- short-circuited capacitor of tetragonal P4mm PbZr<sub>0.5</sub>Ti<sub>0.5</sub>O<sub>3</sub>(001) with TiN(001) electrodes, 16 cation planes thick, ending in (Zr,Ti)O2 below and PbO above, ordered alloy, rock-salt TiN strained to fit the film, abrupt single-domain model, polarized away from the top interface: r²SCAN+rVV10 (remark: not checked against measurements; the electrode is strained by up to 5.5%; sensitive to spin; carriers spilled into the film in r2SCAN+rVV10, so barriers and fields reflect a pinned band edge, not the interface) displacement field D in the middle of the film 80.6 μC/cm²